bare TiN (100) substrate, surface Ti atom (bonded to 5 N, and to S of the adsorbate; level with the adsorbate-free surface's top heavy atom; one of 2 alike) beside reacted SF4 (split into FS (on Ti) and 3 × F (on Ti)), coverage 0.86 × 10¹⁴ cm⁻² | RPBE ΔSCF on r²SCAN+rVV10 geometries (remark: its lab check passed, but had no case like this; its calibration, in a metal, may not carry over; other products may be lower) | core-level Ti 2p3/2 binding energy (from the Fermi level, calibrated to one measured line) 454.95 eV
pristine (001) facet of C54-type TiSi₂, surface Ti atom (bonded to 8 Si, and to N of the adsorbate; 0.2 Å above the adsorbate-free surface's top heavy atom) beside intact adsorbed Zr(NMe2)4, coverage 0.64 × 10¹⁴ cm⁻² | r²SCAN ΔSCF on r²SCAN+rVV10 geometries (remark: its lab check passed, but had no case like this; the thin slab distorts; the surface is metastable, as it has a lower form; its calibration, in a metal, may not carry over; a bond of the surface opens) | core-level Ti 2p3/2 binding energy (from the Fermi level, calibrated to one measured line) 454.05 eV
bare (110) surface of rutile TiO₂, surface Ti atom (bonded to 5 O, and to O of the adsorbate; 1.0 Å below the adsorbate-free surface's top heavy atom) beside the adsorbed product of the step H2O → OH* + H* (H2O dissociates at a bond to H), coverage 0.87 × 10¹⁴ cm⁻² | PBEsol ΔSCF on r²SCAN+rVV10 geometries (remark: its calibration, in a metal, may not carry over; the product may have lower forms; less sure, as electrons probably drifted into a level that the hole pulls down; less sure for a transition metal in a compound) | core-level Ti 2p3/2 binding energy (from the vacuum level of the adsorbate-free surface, calibrated to one measured line) 463.61 eV